Within r2SCAN+rVV10, one H2 molecule on free-standing monolayer 1H-MoTe2 with one Te vacancy in the upper face (in its physisorption well on the upper side) (remark: the molecule can also react with the sheet) is found to have a height of its centre of mass above the sheet's mid-plane of 3.96 Å, an in-plane distance from the molecule's centre of mass to the defect centre of 0.02 Å, a θ_tilt of the molecular axis from the sheet normal of 7 °, a net charge of the molecule from Bader analysis of -0.02 e, a minimum H(molecule)–Te(membrane) separation of 3.78 Å and a hydrogen-hydrogen bond length in the molecule of 0.746 Å.